DFT results

crystal  space group  method  remark  result
BaS$_{3}$  P$\bar{4}$2$_{1}$m, no. 113  r2SCAN+rVV10 and r2SCAN  signs depend on the cell's orientation  piezoelectric matrix element d$_{14}$ (strain-charge form) -8.3 pC/N; piezoelectric matrix element d$_{36}$ (strain-charge form) -9.1 pC/N
ZnNi$_{9}$O$_{10}$  P$\bar{1}$, no. 2  r2SCAN+U  -  cell volume per atom 9.2 Å3/atom